Simulation summary

When monoclinic Cd2SrRbKS4 in Cm is calculated with r²SCAN, the effective mass of electrons is 0.30 mₑ.